First-principles data

DFT-r2SCAN predicts that monoclinic Ti4TaMo (space group C2/m) has a volume of 17 Å³/atom.